First-principles data

| Formula | Symmetry | Method | Remark | Energy of mixing from TaVGe and WVGe in the P4/nmm structure [meV/atom] |
|---|---|---|---|---|
| TaW3V4Ge4 | I4mm, no. 107 | MACE-MPA-0 (machine-learned potential) | doubtful: the cell and its end members may not have kept one structure | 9.155 |